First-principles data

Calculations on Ge₃Ru₄Si [R3] with vdW-DF-cx (remark: doubtful: it includes the strain energy of another functional's geometry) yield a ΔEf of -0.32 eV/atom.
Calculations on Br₁₂CaCs₄Pb₃ [Im3̄m] with r²SCAN yield a ΔEf of -1.78 eV/atom.
With PET-OMAD-S (machine-learned potential), we obtain for AlNSn₂ [P6₃/mmc] a ΔEf of 0.32 eV/atom.
With PBE, we obtain for NiRb₃Sb₄ [Cmcm] a ΔEf of -0.18 eV/atom.
Calculations on Pb2BiNbO6 [P4/mmm] with PBE yield a ΔEf of -1.44 eV/atom.
With LDA, we obtain for Ga₄GeSn₃ [I4̄2m] (remark: doubtful: it includes the strain energy of another functional's geometry) a ΔEf of 0.11 eV/atom.
With r²SCAN, we obtain for ZrTaC2 [P4/mmm] a ΔEf of -0.90 eV/atom.
Calculations on Sc5Al2N7 [C2/m] with PET-OMat-S (machine-learned potential) yield a ΔEf of -1.68 eV/atom.
With PET-OMAD-S (machine-learned potential), we obtain for N₂S₂Sc₂Zr [P6̄m2] a ΔEf of -1.50 eV/atom.
With PBEsol, we obtain for D022 Ni₃Ta a ΔEf of -0.38 eV/atom.
With revPBE+D3(BJ), we obtain for Cd2SSe [Cm] (Cm order with 44% unlike pairs) a ΔEf of -0.59 eV/atom.
Calculations on ZrHfO4 [P21/m] with PBEsol yield a ΔEf of -3.60 eV/atom.
With optB88-vdW, we obtain for LiMnNbO₄ [Imma] (remark: not the ground state; doubtful: it includes the strain energy of another functional's geometry) a ΔEf of -2.30 eV/atom.
Calculations on Ag₃Cu₃Sn₂ [Pmm2] with PET-OMat-S (machine-learned potential) yield a ΔEf of 0.05 eV/atom.
With PBE, we obtain for Ni₂RuSi₆ [P3̄m1] (remark: doubtful: it includes the strain energy of another functional's geometry) a ΔEf of -0.32 eV/atom.
Calculations on CHfSiSn [Pmm2] with PET-OMAD-S (machine-learned potential) yield a ΔEf of 0.38 eV/atom.
Calculations on Hf₃O₈Ti [P2/m] with r²SCAN yield a ΔEf of -3.74 eV/atom.
With PBEsol, we obtain for AlCr₂SbSe₆ [R3] a ΔEf of -0.48 eV/atom.
Calculations on Co₂Fe₃Pt [Cmmm] with PBEsol (remark: doubtful: it includes the strain energy of another functional's geometry) yield a ΔEf of 0.01 eV/atom.
Calculations on B₂N₃Sb [Cm] with LDA (remark: doubtful: it relaxed to a cell whose proportions differ from the given one's by over 8%) yield a ΔEf of -0.57 eV/atom.
Calculations on CoMnPtRu [P4mm] with PBEsol (remark: not the ground state) yield a ΔEf of 0.03 eV/atom.
Calculations on AgF₆KSn [F4̄3m] with PET-MAD-S 1.6 (machine-learned potential) yield a ΔEf of -2.49 eV/atom.
With PBE, we obtain for Ba₂O₆TiZr [P4/mmm] (remark: doubtful: it includes the strain energy of another functional's geometry) a ΔEf of -3.16 eV/atom.
Calculations on Se₃Sn₂TeZn₂ [P4/mmm] with LDA yield a ΔEf of -0.27 eV/atom.
Calculations on Y3ScO6 [R3] with rSCAN (remark: doubtful: it includes the strain energy of another functional's geometry) yield a ΔEf of -3.89 eV/atom.
Calculations on PtS₄Ti [P3̄m1] with LDA+SOC (remark: doubtful: it includes the strain energy of another functional's geometry) yield a ΔEf of -0.98 eV/atom.
With PBE+U, we obtain for B₄Ga₆Ni₂O₁₇ [Cm] a ΔEf of -2.32 eV/atom.
Calculations on BIn₅N₆ [P31m] with r²SCAN yield a ΔEf of -0.12 eV/atom.
Calculations on Ge₅SiSn₂ [R3m] with SCAN yield a ΔEf of 0.09 eV/atom.
Calculations on GeMg₃O₄ [C2/m] with rev-vdW-DF2 yield a ΔEf of -2.21 eV/atom.
Calculations on AlAs₄Ga₄P [I4̄m2] with PBEsol yield a ΔEf of -0.35 eV/atom.
With MACE-MPA-0 (machine-learned potential), we obtain for GePb₂Sn [P4̄m2] a ΔEf of 0.23 eV/atom.